DFT results

Calculations on LiLa3MgO6 (R-3c) with DFT (r2SCAN) yield a calculated direct gap E<sub>g</sub>^dir of 4.32 eV. With hybrid DFT (HSE06), we obtain for Na<sub>7</sub>AgTe<sub>4</sub> (P-43m) a calculated direct gap E<sub>g</sub>^dir of 2.44 eV and a calculated band gap including spin-orbit coupling of 2.20 eV. Calculations on (S<sub>12</sub>)(CO<sub>2</sub>) (R-3m) with hybrid DFT (HSE06) yield a calculated direct gap E<sub>g</sub>^dir of 3.50 eV. Calculations on CuAuGa<sub>2</sub>S<sub>4</sub> (I-4) with hybrid DFT (HSE06) yield a calculated direct gap E<sub>g</sub>^dir of 1.63 eV and a calculated band gap including spin-orbit coupling of 1.58 eV. With hybrid DFT (HSE06), we obtain for Sr<sub>5</sub>Hf<sub>2</sub>N<sub>6</sub> (C2/m) a calculated direct gap E<sub>g</sub>^dir of 2.51 eV and a calculated band gap including spin-orbit coupling of 2.21 eV. With hybrid DFT (HSE06), we obtain for Gd2Th2UO10 (Immm) a calculated direct gap E<sub>g</sub>^dir of 3.04 eV. Calculations on Li<sub>3</sub>La<sub>2</sub>As<sub>3</sub> (P6<sub>3</sub>/mcm) with hybrid DFT (HSE06) yield a calculated direct gap E<sub>g</sub>^dir of 0.97 eV. With DFT (LDA), we obtain for GaSnTaO<sub>6</sub> (P4<sub>2</sub>nm) a calculated direct gap E<sub>g</sub>^dir of 2.12 eV.